First-principles data

Compound  Space group  Theory  Result  experiment
rock-salt magnesium oxide  -  PBEsol on HSE06 bands+SOC  mean mobility of electrons over crystal directions at 300 K 287.5 cm² V⁻¹ s⁻¹  electron mobility 10 cm²/(V s)
RuAgRh₂  P3m1  PBE  enthalpy of formation 0.2 eV/atom  -